intermetallic Ni4Pd3In3 [P2/m, monoclinic] was studied in r2SCAN, where its V/N equals 16 Å³ per atom.

Within r2SCAN, ordered Sr0.8Ba0.2S [I4/mmm, tetragonal] is found to have an elastic constant C13 of 18.58 GPa, an elastic constant C33 of 113.5 GPa, an elastic constant C44 of 25.07 GPa, a Hill-averaged Poisson ratio of 0.235, a polycrystalline longitudinal elastic wave velocity vl of 5.005 km/s and an isotropic aggregate VS of 2.947 km/s.

Within BEEF-vdW, lanthanum iridium germanide (LaIrGe2) [Cmcm, orthorhombic] is found to have a density of states within about 0.2 eV of the Fermi energy of 0.534 states/eV per atom.

Within PET-OMAD-S (machine-learned potential), Ga7N2P3As2 [R3m, rhombohedral] is found to have a V/N of 18 Å³ per atom.

Within Stillinger-Weber (force field), ordered Hg0.75Zn0.25S0.25Te0.25Se0.5 [Amm2, orthorhombic] is found to have a bulk modulus K of 58 GPa.

Within PBEsol, AuBe5-type Ni5U (+1% biaxial strain in the (001) plane) is found to have a V/N of 12 Å³ per atom.

Within HSE06, anti-Ruddlesden–Popper Bi2Ca4O (+2.4% shear strain between [001] and [100]) is found to have a me* of 0.24 mₑ.

Within PBEsol+DMFT, intermetallic Pd3Pt2Fe3 [R-3m, rhombohedral] (on the lattice of Co3Pt2Fe3) is found to have a largest paramagnetic-state d-shell local moment at long times of 2.626 μB and a largest unscreened (instantaneous) d-shell local moment of 2.828 μB.

Within HSE06, LiAgAl2Se4 [I-4] (on the lattice of LiAgGa2Se4) is found to have a theoretical Eg^dir of 3.135 eV, a GH of 20.01 GPa, an E_VRH of 52.22 GPa, an elastic constant C11 of 63.10 GPa, an elastic constant C12 of 32.45 GPa and an elastic constant C13 of 37.52 GPa.

HfPt2S2Se4 [P-3m1] was studied in HSE06+D3(BJ), where its theoretical Eg^dir equals 1.253 eV.

TiWSi3C5 [P3m1, trigonal] was studied in PET-OMat-S (machine-learned potential) (remark: without LO-TO splitting), where its top zone-centre optical mode equals 806 cm⁻¹.

C4H4GaI3N2 [P-1, triclinic] was studied in rVV10, where its formation energy per atom equals -0.3 eV/atom.